| Compound | Space group | Method | Remark | ΔE_mix vs. Imm2 GaO and Imm2 AlO [meV atom⁻¹] |
|---|---|---|---|---|
| ordered Al0.75Ga0.25O | P1 | B3LYP | doubtful: it includes the strain energy of another functional's geometry | -31.55 |